DFT results

Nb2WCN2 (P3m1, trigonal), neutral missing Nb atom (next to 3 C and 3 N), 24-atom supercell, elemental reference states / r2SCAN meta-GGA / formation energy: 4.34 eV
ScGe2SbTe5 (P3m1), neutral Sb vacancy, 36-atom cell, from the pure elements / DFT-LDA / formation energy: 1.26 eV